crystal; symmetry; system; functional; remark; result
amorphous gallium zinc oxide with an atomic Ga:Zn ratio of 1:1; -; "O atom (neighbours Ga at 1.86 Å (which has 4 O), Ga at 1.86 Å (5 O), Zn at 2.21 Å (4 O), Zn at 2.27 Å (5 O); 2.61 Å from the defect) at an O vacancy (charge +2; the missing O was bonded to 2 Ga and 1 Zn; nearest metals Zn at 1.5 Å, Ga at 2.1 Å, Ga at 2.9 Å, Zn at 3.1 Å and Ga at 3.3 Å)"; r²SCAN with half a core hole; "such values missed their lab check; a learned potential made the glass; includes a lasting rearrangement of the glass"; "shift of the onset of the O K-edge absorption (relative to the same atom without the defect) -0.37 eV; shift of the centroid of the O K-edge absorption (relative to the same atom without the defect) -0.42 eV"
Ir; Fm-3m; (111) cleavage through a layer of substitutional V on Ir sites, 3.91 V per nm² or 1 per 4 primitive cells of the plane, neutral cell, cut between atomic planes 2.22 Å apart; DFT (r2SCAN); this method missed its lab check; "change in the relaxed work of separation per V atom (its segregation energy from the crystal to the new surface, negative if it embrittles) 0.55 eV; relative change in the relaxed work of separation (from the pure crystal's) 6.8 %"
[Pt(NH3)3(OH)]⁺ in aqueous solution; -; square planar, singlet; B3LYP-D4/C-PCM with 12 explicit outer waters; -; "mean bond length from Pt to ammonia 2.066 Å; mean bond length from Pt to hydroxide 2.045 Å; number of hydrogen bonds donated to the outer waters 8; number of hydrogen bonds accepted from the outer waters 2"
amorphous Ta2O5 surface bearing 4.7 OH per square nanometer; -; etch step *Ta + *OH + HI(g) → *Ta-I + H2O(g) (HI turning OH into H2O), at a site with one Ta that starts bonded to O at 1.86, O at 1.90, O at 1.93, O at 1.97, O at 2.16 and O at 2.17 Å, 1.27 nm² cell; r²SCAN+rVV10; "one patch of a glass that a learned potential made; the saddle covers only a later part of the step; the surface is metastable, as it has a lower form"; change in the cell's outward dipole (at the transition state, from the surface before the step) -0.59 e Å
a-HfO2/1L-WS2 heterostructure; -; "O atom (bonded to 4 Hf at 2.11 to 2.34 Å; 2.4 Å from the defect's centre; 4.7 Å into the amorphous HfO2 from the interface) at an O vacancy (charge +2; 5.2 Å into the amorphous HfO2 from the interface) in a stack"; PBEsol ΔSCF on HSE06+D3(BJ) geometries; "atoms' shifts narrowly missed their lab check; one small model of the interface; includes a wider rearrangement of the stack"; "core-level O 1s binding-energy shift (relative to the same atom without the defect) 0.87 eV; initial-state part of the O 1s shift (relative to the same atom without the defect) 0.93 eV; final-state (screening) part of the O 1s shift (relative to the same atom without the defect) -0.06 eV"
hydroxylated α-Al2O3(0001), with 15.3 bridging OH per nm²; -; reaction O-H* + B(NMe2)3 → O-B(NMe2)2* + HNMe2 (first ligand exchange), 1.37 nm² cell; r²SCAN+rVV10; this method missed its lab check on barriers; "activation barrier (from the adsorbed state) 1.90 eV; transition-state energy (relative to the separated reactants) 1.08 eV; reverse barrier (from the adsorbed products) 1.31 eV; overall barrier (largest rise from any state to a later one, desorption included) 1.90 eV"
bare monoclinic-phase HfO2(-111); -; reaction SiMe3(NHSiMe3) → SiMe3* + NHSiMe3* (dissociative adsorption), 1.31 nm² cell; RPBE//r²SCAN+rVV10; not checked against measurements; "adsorption energy before reaction (negative if bound) 0.92 eV; reaction energy (from the separated reactants to the product) 0.24 eV"
Mo; Im-3m; randomly placed Cl atoms on Mo sites, 3.0 per 100 lattice sites; DFT (PBEsol); -; "shortest distance from Cl to the nearest Cl 2.72 Å; shortest distance from Cl to the nearest Mo 2.34 Å; shortest distance from Mo to the nearest Mo 2.61 Å"
pristine (10-10)-oriented slab of wurtzite-phase ZnO; -; "surface Zn atom (bonded to 3 O, and to C of the adsorbate; level with the adsorbate-free surface's top heavy atom) beside the adsorbed product of the step AlMe3 → AlMe2* + Me*, coverage 0.75 per nm²"; PBEsol ΔSCF on r²SCAN+rVV10 geometries; "its lab check passed, but had no case like this; the product may have lower forms"; core-level Zn 2p3/2 binding-energy shift (relative to the substrate's own line) 0.83 eV
clean silicon (111) surface with its 2×2 adatom–rest-atom reconstruction; -; intact adsorbed acetic acid, coverage 0.65 per nm²; r²SCAN on r²SCAN+rVV10 geometries; "the real surface's full reconstruction is left out; at best metastable, as a reacted form is lower; a bond of the surface opens"; shift of the vacuum level by the adsorbate (relative to the adsorbate-free surface) -0.34 eV
Ta; Im-3m; Zn randomly substituted for Ta, 3.0 per 100 lattice sites; r²SCAN on PBEsol geometries; -; "rough share of the projected density of states at the Fermi level (on Ta) 100 %; rough share of the projected density of states at the Fermi level (on Zn) 0.0 %"
a-Al2O3 on a-InGaZn4O7; -; "added C atom (bonded to 3 O at 1.24 to 1.32 Å; 1.6 Å into the amorphous InGaZn4O7 from the interface) at C on O's site with added H (charge +7; 2.8 Å into the amorphous InGaZn4O7 from the interface) in a stack"; HSE06 ΔSCF; "atoms' shifts narrowly missed their lab check; one small model of the interface; includes a wider rearrangement of the stack; an unsure alignment; atoms move off their sites"; core-level C 1s binding energy (from the valence band maximum of amorphous InGaZn4O7, calibrated to one measured line) 288.96 eV
gaseous Co(CO)2(NO)(py)⁺; -; doublet, cation of: dicarbonyl(nitrosyl)(pyridine)cobalt; ωB97X-D3(BJ); -; "Hirshfeld spin population on each carbonyl ligand 0.01; Hirshfeld spin population on the nitrosyl ligand -0.83; Hirshfeld spin population on the pyridine ligand 0.05"
gaseous Cu(NH2)2I; -; -; ωB97M-V//ωB97X-D3(BJ); spin-contaminated; energy of the triplet relative to the singlet 15.6 kJ/mol
one Pb atom on suspended single-layer 1H-MoSe2 with a vacancy cluster of one Mo plus three nearest-neighbour Se atoms, cut from the top face; -; -; RPBE on r²SCAN+rVV10 geometries; the same calculation in r2SCAN+rVV10 missed its lab check; "binding energy (at its deepest site, against the free atom, positive if bound) 2.21 eV; energy relative to the free atom (at the transition state for passing through) -1.26 eV; energy relative to an adatom on the pristine sheet (at its deepest site) -1.66 eV; energy relative to an adatom on the pristine sheet (at the transition state for passing through) -0.71 eV"
the reaction O2* → 2 O* on Al/Cu-terminated θ-CuAl2(101); -; -; harmonic transition-state theory on rev-vdW-DF2; "this method missed its lab check on barriers; it probably has a faster way to split"; "log10 of the forward rate constant in s⁻¹ (200 °C) 12.8; log10 of the forward rate constant in s⁻¹ (300 °C) 12.9; log10 of the forward rate constant in s⁻¹ (400 °C) 13.0; log10 of the backward rate constant in s⁻¹ (300 °C, per site at unit coverages) -31.3; log10 of the reaction probability per collision from the gas (300 °C) 0.0"